CeGe₂Ir₂ (#129)
functional: r²SCAN
electronic DOS in a window of about ±0.2 eV centered on the Fermi energy: 0.618 states/eV per atom
spin polarization near EF: 36.37 %
largest local magnetic moment (spin contribution): 0.752 Bohr magnetons

Pt₄Rh₃Ru₂ (#12), (100) surface, 21.8 Å slab
functional: HSE
electronic DOS in a window of about ±0.2 eV centered on the Fermi energy: 0.934 states/eV per atom